DFT results

| Compound | Symmetry | Method | Remark | Electron effective mass m* [m₀] |
|---|---|---|---|---|
| Al2In4As5P | P1 | DFT-PBEsol | doubtful: the gap is so narrow that the bands may be inverted | 0.02 |
| Sn3Ge3Se2STe3 | Cm, no. 8 | DFT-PBE | doubtful: the gap is so narrow that the bands may be inverted | 0.13 |
| ordered AlAs0.5P0.5 | Cm, no. 8 | DFT-r2SCAN | doubtful | 0.36 |
| ordered As2S1.5Se1.5 | Cm, no. 8 | PBEsol+D3(BJ) | - | 0.26 |